DFT results

formula  symmetry  case  functional  remark  result
hexagonal Nb$_{5}$Si$_{3}$B  P6$_{3}$/mcm, No. 193  r2SCAN structure  HSE06  -  (ρ₀λ)_a, constant mean free path 18.0 ×10⁻¹⁶ Ω m²; ρ₀λ product along c (constant mean free path approximation) 14.6 ×10⁻¹⁶ Ω m²; ρλ product (constant mean free path, from the direction-averaged conductivity) 16.7 ×10⁻¹⁶ Ω m²
hexagonal AgLuSi  P$\bar{6}$2m, No. 189  r2SCAN structure  r²SCAN  -  (ρ₀λ)_a, constant mean free path 108 ×10⁻¹⁶ Ω m²; ρ₀λ product along c (constant mean free path approximation) 50.3 ×10⁻¹⁶ Ω m²; ρλ product (constant mean free path, from the direction-averaged conductivity) 78.2 ×10⁻¹⁶ Ω m²
hexagonal Nb$_{3}$Bi$_{2}$S$_{6}$  P6$_{3}$/mcm, No. 193  r2SCAN structure  HSE06  -  (ρ₀λ)_a, constant mean free path 28.2 ×10⁻¹⁶ Ω m²; ρ₀λ product along c (constant mean free path approximation) 56.7 ×10⁻¹⁶ Ω m²; ρλ product (constant mean free path, from the direction-averaged conductivity) 33.8 ×10⁻¹⁶ Ω m²
orthorhombic RhSb  Pnma, No. 62  r2SCAN structure, axes b < a < c  r²SCAN + SOC  -  (ρ₀λ)_a, constant mean free path 22.3 ×10⁻¹⁶ Ω m²; (ρ₀λ)_b, constant mean free path 20.7 ×10⁻¹⁶ Ω m²; ρ₀λ product along c (constant mean free path approximation) 21.7 ×10⁻¹⁶ Ω m²; ρλ product (constant mean free path, from the direction-averaged conductivity) 21.5 ×10⁻¹⁶ Ω m²
Y4PdGa12  Im-3m  r2SCAN structure  r²SCAN + SOC  -  ρ₀ × λ, isotropic constant electron mean free path 26.7 ×10⁻¹⁶ Ω m²
ScIr3Si7  R-3c  r2SCAN structure  HSE06  its Fermi surface is small, so slight doping could change this greatly  (ρ₀λ)_a, constant mean free path 1370 ×10⁻¹⁶ Ω m²; ρ₀λ product along c (constant mean free path approximation) 1760 ×10⁻¹⁶ Ω m²; ρλ product (constant mean free path, from the direction-averaged conductivity) 1480 ×10⁻¹⁶ Ω m²
cubic Laves phase ScAl$_{2}$  -  r2SCAN structure  LAK  -  ρ₀ × λ, isotropic constant electron mean free path 13.8 ×10⁻¹⁶ Ω m²
LaRh3B2  P6/mmm  r2SCAN structure  r²SCAN  -  (ρ₀λ)_a, constant mean free path 21.7 ×10⁻¹⁶ Ω m²; ρ₀λ product along c (constant mean free path approximation) 5.34 ×10⁻¹⁶ Ω m²; ρλ product (constant mean free path, from the direction-averaged conductivity) 10.7 ×10⁻¹⁶ Ω m²
CaCu5-type Cu$_{5}$La  -  r2SCAN structure  LAK  -  (ρ₀λ)_a, constant mean free path 13.8 ×10⁻¹⁶ Ω m²; ρ₀λ product along c (constant mean free path approximation) 6.74 ×10⁻¹⁶ Ω m²; ρλ product (constant mean free path, from the direction-averaged conductivity) 10.2 ×10⁻¹⁶ Ω m²
tetragonal Pt$_{5}$SiSb  P4/mmm, No. 123  r2SCAN structure  HSE06  -  (ρ₀λ)_a, constant mean free path 21.1 ×10⁻¹⁶ Ω m²; ρ₀λ product along c (constant mean free path approximation) 11.8 ×10⁻¹⁶ Ω m²; ρλ product (constant mean free path, from the direction-averaged conductivity) 16.7 ×10⁻¹⁶ Ω m²
ZrB12  Fm-3m  r2SCAN structure  r²SCAN + SOC  -  ρ₀ × λ, isotropic constant electron mean free path 13.1 ×10⁻¹⁶ Ω m²
rock-salt ZrP  -  -  HSE06  not checked against measurements  ρ₀ × λ, isotropic constant electron mean free path 9.54 ×10⁻¹⁶ Ω m²
tetragonal Pd$_{4}$S  P$\bar{4}$2$_{1}$c, No. 114  r2SCAN structure  HSE06  -  (ρ₀λ)_a, constant mean free path 16.2 ×10⁻¹⁶ Ω m²; ρ₀λ product along c (constant mean free path approximation) 33.6 ×10⁻¹⁶ Ω m²; ρλ product (constant mean free path, from the direction-averaged conductivity) 19.6 ×10⁻¹⁶ Ω m²
tetragonal ZrGeSb  P4/nmm, No. 129  r2SCAN structure  LAK  -  (ρ₀λ)_a, constant mean free path 13.8 ×10⁻¹⁶ Ω m²; ρ₀λ product along c (constant mean free path approximation) 61.5 ×10⁻¹⁶ Ω m²; ρλ product (constant mean free path, from the direction-averaged conductivity) 18.6 ×10⁻¹⁶ Ω m²
Mg5Tl2  Ibam  r2SCAN structure, axes c < a < b  r²SCAN  -  (ρ₀λ)_a, constant mean free path 17.2 ×10⁻¹⁶ Ω m²; (ρ₀λ)_b, constant mean free path 15.2 ×10⁻¹⁶ Ω m²; ρ₀λ product along c (constant mean free path approximation) 16.7 ×10⁻¹⁶ Ω m²; ρλ product (constant mean free path, from the direction-averaged conductivity) 16.3 ×10⁻¹⁶ Ω m²
ullmannite-type PdSbTe  -  r2SCAN structure  LAK  -  ρ₀ × λ, isotropic constant electron mean free path 20.6 ×10⁻¹⁶ Ω m²
cubic NiSc$_{2}$  Fd$\bar{3}$m, No. 227  r2SCAN structure  HSE06  -  ρ₀ × λ, isotropic constant electron mean free path 25.9 ×10⁻¹⁶ Ω m²
hexagonal Sn$_{4}$Zn$_{2}$Li$_{3}$  P6$_{3}$/mmc, No. 194  r2SCAN structure  PBEsol  -  (ρ₀λ)_a, constant mean free path 27.1 ×10⁻¹⁶ Ω m²; ρ₀λ product along c (constant mean free path approximation) 48.1 ×10⁻¹⁶ Ω m²; ρλ product (constant mean free path, from the direction-averaged conductivity) 31.7 ×10⁻¹⁶ Ω m²
Zr2Ni3Si4  Cmce  r2SCAN structure, axes a < c < b  r²SCAN  -  (ρ₀λ)_a, constant mean free path 14.9 ×10⁻¹⁶ Ω m²; (ρ₀λ)_b, constant mean free path 37.2 ×10⁻¹⁶ Ω m²; ρ₀λ product along c (constant mean free path approximation) 19.6 ×10⁻¹⁶ Ω m²; ρλ product (constant mean free path, from the direction-averaged conductivity) 20.7 ×10⁻¹⁶ Ω m²
A15 SnTa$_{3}$  -  r2SCAN structure  HSE06  -  ρ₀ × λ, isotropic constant electron mean free path 12.2 ×10⁻¹⁶ Ω m²
tetragonal Nb$_{3}$Si  I$\bar{4}$, No. 82  r2SCAN structure  r²SCAN  -  (ρ₀λ)_a, constant mean free path 30.6 ×10⁻¹⁶ Ω m²; ρ₀λ product along c (constant mean free path approximation) 46.3 ×10⁻¹⁶ Ω m²; ρλ product (constant mean free path, from the direction-averaged conductivity) 34.5 ×10⁻¹⁶ Ω m²
orthorhombic Sc$_{3}$P  Pnma, No. 62  r2SCAN structure, axes c < a < b  LAK  -  (ρ₀λ)_a, constant mean free path 82.0 ×10⁻¹⁶ Ω m²; (ρ₀λ)_b, constant mean free path 42.1 ×10⁻¹⁶ Ω m²; ρ₀λ product along c (constant mean free path approximation) 89.6 ×10⁻¹⁶ Ω m²; ρλ product (constant mean free path, from the direction-averaged conductivity) 63.6 ×10⁻¹⁶ Ω m²
D019 SnMg$_{3}$  -  r2SCAN structure  r²SCAN + SOC  -  (ρ₀λ)_a, constant mean free path 12.7 ×10⁻¹⁶ Ω m²; ρ₀λ product along c (constant mean free path approximation) 9.81 ×10⁻¹⁶ Ω m²; ρλ product (constant mean free path, from the direction-averaged conductivity) 11.6 ×10⁻¹⁶ Ω m²
tetragonal Ta$_{5}$Sb$_{4}$  I4/m, No. 87  r2SCAN structure  LAK  -  (ρ₀λ)_a, constant mean free path 29.4 ×10⁻¹⁶ Ω m²; ρ₀λ product along c (constant mean free path approximation) 20.9 ×10⁻¹⁶ Ω m²; ρλ product (constant mean free path, from the direction-averaged conductivity) 25.9 ×10⁻¹⁶ Ω m²